With r2SCAN+rVV10, we obtain for the (010) 180° DW in polar Pca21-phase Zr<sub>0.964</sub>Si<sub>0.036</sub>O<sub>2</sub> (tetragonal distortion pattern reversed across the wall, polar layers aligned, Pbca-like at the wall, single random configuration of 168 sites) a mean Zr bond length in the bulk-like region of a domain of 2.167 Å, a mean Si bond length in the bulk-like region of a domain of 1.744 Å and a mean Zr bond length at the domain wall of 2.159 Å. Calculations on the (100) 180° DW in polar Pca21-phase ZrO<sub>2</sub> (with the tetragonal pattern reversed and the polar layers in register, at +2% biaxial strain across the polar axis) with r2SCAN+rVV10 yield a mean Zr bond length in the bulk-like region of a domain of 2.181 Å, a mean Zr bond length at the domain wall of 2.190 Å and an average bond distance around Zr in the transition state of domain-wall migration of 2.180 Å. With r2SCAN+rVV10, we obtain for the (010) 180° DW in polar Pca21-phase Zr<sub>0.821</sub>Ce<sub>0.179</sub>O<sub>2</sub> (tetragonal distortion pattern reversed across the wall, polar layers aligned, Pbca-like at the wall, single random configuration of 168 sites) a mean Zr bond length in the bulk-like region of a domain of 2.169 Å, a mean Ce bond length in the bulk-like region of a domain of 2.302 Å and a mean Zr bond length at the domain wall of 2.165 Å. With r2SCAN+rVV10, we obtain for TiO<sub>2</sub> (anatase, 8 f.u. cell, 3 Zr in place of Ti) (one special quasirandom structure, stress-free, space group P2) (remark: not checked against measurements) a mean Zr–X distance (X = bonded atom) of 2.072 Å, an effective number of neighbours coordinating zirconium of 6, a mean Ti–X distance (X = bonded atom) of 1.956 Å and an effective number of neighbours coordinating titanium of 5.8. Calculations on the head-to-tail 90° domain wall on the (011) plane in Pca21 Hf<sub>0.75</sub>Zr<sub>0.25</sub>O<sub>2</sub> (a twin that exchanges b and c, by the operation (a,c,-b), cations ordered with one Zr in each 12-atom cell) with r2SCAN+rVV10 yield a mean Zr bond length in the bulk-like region of a domain of 2.158 Å, a mean Hf bond length in the bulk-like region of a domain of 2.143 Å, a mean Zr bond length at the domain wall of 2.193 Å, a mean Hf bond length at the domain wall of 2.150 Å, an average bond distance around Hf in the transition state of domain-wall migration of 2.164 Å and an average bond distance around Zr in the transition state of domain-wall migration of 2.207 Å. With r2SCAN+rVV10, we obtain for the 180° domain wall on (010) in polar orthorhombic (Pca21) Zr0.929Ce0.071O2 (with the tetragonal pattern reversed and the polar layers in register, which is locally Pbca, one random arrangement of 168 sites) a mean Zr bond length in the bulk-like region of a domain of 2.164 Å, a mean Ce bond length in the bulk-like region of a domain of 2.283 Å and a mean Zr bond length at the domain wall of 2.161 Å. With r2SCAN+rVV10, we obtain for the (010) 180° DW in polar Pca21-phase Hf<sub>0.125</sub>Zr<sub>0.875</sub>O<sub>2</sub> (tetragonal distortion pattern reversed across the wall, polar layers aligned, Pbca-like at the wall, single random configuration of 168 sites) a mean Zr bond length in the bulk-like region of a domain of 2.160 Å, a mean Hf bond length in the bulk-like region of a domain of 2.147 Å, a mean Zr bond length at the domain wall of 2.158 Å and a mean Hf bond length at the domain wall of 2.144 Å. With r2SCAN+rVV10, we obtain for the (100) 180° DW in polar Pca21-phase Hf<sub>0.5</sub>Zr<sub>0.5</sub>O<sub>2</sub> (with the tetragonal pattern reversed and the polar layers in register, cations ordered in planes that alternate along b) a mean Zr bond length in the bulk-like region of a domain of 2.159 Å, a mean Hf bond length in the bulk-like region of a domain of 2.144 Å, a mean Zr bond length at the domain wall of 2.181 Å, a mean Hf bond length at the domain wall of 2.147 Å, an average bond distance around Hf in the transition state of domain-wall migration of 2.140 Å and an average bond distance around Zr in the transition state of domain-wall migration of 2.166 Å. Calculations on anatase TiO2 with 4 Zr for Ti in 8 formula units (one quasi-random cell, stress-free, space group P21) with r2SCAN+rVV10 (remark: not checked against measurements) yield a mean Zr–X distance (X = bonded atom) of 2.073 Å, a minimum first-shell bond length R<sub>min</sub> of Zr of 2.020 Å, an effective number of neighbours coordinating zirconium of 5.9, a maximum atomic displacement of Zr relative to its ideal position of 0.14 Å, a mean Ti–X distance (X = bonded atom) of 1.960 Å and a minimum first-shell bond length R<sub>min</sub> of Ti of 1.888 Å.